We ran PBEsol on tetragonal Ba122 and found that its density of states within about 0.2 eV of the Fermi level is 0.681 states/eV per atom.
We ran r²SCAN on LaZnAl (C2/m) and found that its density of states within about 0.2 eV of the Fermi level is 0.414 states/eV per atom.
When Ti<sub>8</sub>Ta (I4/mmm) is calculated with vdW-DF-C09, the density of states within about 0.2 eV of the Fermi level is 1.646 states/eV per atom.
We ran rev-vdW-DF2 on the (1 0 1) face of BaRh<sub>2</sub>B<sub>2</sub> (I4/mmm) (film thickness 7.3 Å) (remark: doubtful) and found that its density of states within about 0.2 eV of the Fermi level is 0.377 states/eV per atom.
When the (1 0 1) face of CaIr<sub>2</sub>Zn<sub>4</sub> (I4/mmm) (film thickness 4.1 Å) is calculated with PBEsol, the density of states within about 0.2 eV of the Fermi level is 0.509 states/eV per atom.
When the (1 1 0) face of Pt<sub>5</sub>B<sub>2</sub> (C2/c) (film thickness 9.0 Å) is calculated with r²SCAN+SOC, the density of states within about 0.2 eV of the Fermi level is 0.389 states/eV per atom.
We ran r²SCAN on the (11-20) surface of IrPd2Sn4 (R-3m) (10.5 Å film) and found that its density of states within about 0.2 eV of the Fermi level is 0.431 states/eV per atom.
When Ca<sub>8</sub>Y (I4/mmm) is calculated with HSE06, the density of states within about 0.2 eV of the Fermi level is 0.882 states/eV per atom.
We ran PBEsol on the (1 1 0) face of Ca<sub>2</sub>LaCu (P4mm) (film thickness 10.2 Å) and found that its density of states within about 0.2 eV of the Fermi level is 1.214 states/eV per atom.
When the (10-10) face of Mg<sub>2</sub>FeGa<sub>3</sub> (P6<sub>3</sub>/mmc) (film thickness 13.5 Å) is calculated with LDA, the density of states within about 0.2 eV of the Fermi level is 0.451 states/eV per atom and the largest spin moment on one atom is 1.376 μB.
When a (10-10)-oriented film of Hf<sub>6</sub>Sn<sub>2</sub>Ge (thickness: approx. 13 Å, indexing: ordered cell, substitution: Pb for outermost Sn) is calculated with HSE06, the density of states within about 0.2 eV of the Fermi level is 0.512 states/eV per atom.
When CrFe<sub>2</sub>Rh (I4/mmm) is calculated with PBEsol (remark: doubtful), the density of states within about 0.2 eV of the Fermi level is 1.250 states/eV per atom, the mean Fermi velocity is 2.656 10⁵ m/s, the spin polarisation near the Fermi level is -4.66 %, the shear modulus (Hill average) is 114.0 GPa, the Young's modulus (Hill average) is 263.9 GPa and the elastic constant C11 is 206.7 GPa.
We ran HSE06 on MgHfAs2 (R-3m) and found that its density of states within about 0.2 eV of the Fermi level is 0.116 states/eV per atom.
We ran HISS on the (110) surface of IrPdSi2 (P21/m) (8.8 Å film) and found that its density of states within about 0.2 eV of the Fermi level is 0.286 states/eV per atom.
When the (11-20) face of FeCo<sub>4</sub>Ni (P3m1) (film thickness 4.9 Å) is calculated with PBEsol, the density of states within about 0.2 eV of the Fermi level is 1.233 states/eV per atom, the spin polarisation near the Fermi level is -70.19 % and the largest spin moment on one atom is 2.901 μB.
When a Zn2Au2LaMg(10-10) slab (P-3m1) (t_film = 15.5 Å) is calculated with r²SCAN, the density of states within about 0.2 eV of the Fermi level is 0.588 states/eV per atom.